First-principles data

* monoclinic ZrO2, interstitial hydrogen (H_{i}) diffusion, singly positive: CCSD(T) embedded in RPA+ (remark: this method missed its lab check) migration energy barrier Em within the (1 0 0) plane 0.50 eV
* ordered ZnSe0.8S0.2 (space group R3m), sulfur vacancy: hybrid DFT (HSE06) (remark: further charges may be stable) trap level Et − Ev (2+/0) 1.36 eV, trap depth Ec − Et (2+/0) 1.09 eV, trap level Et − Ev (0/2-) 2.43 eV, trap depth Ec − Et (0/2-) 0.03 eV